First-principles data

formula  symmetry  system  theory  remark  surface energy [J/m2]
thortveitite-type Mg2As2O7  C2/m  (110) slab, 10.2 Å film  SevenNet-0 (machine-learned potential)  doubtful: the cells may differ in a second way, such as a distortion that only some of them made, so their differences needn't come from the stated change  0.48